HISS run on cobalt nickel silicide CoNiSi (Pnma) finished: electronic density of states near the Fermi level (within about 0.4 eV) = 0.431 states/eV per atom
r2SCAN meta-GGA run on Mg-Pd-Al compound Mg5PdAl (P4/mmm), substitutional In on the Mg site (14-fold site), 1 in every 20 substituted finished: electronic density of states near the Fermi level (within about 0.4 eV) = 0.324 states/eV per atom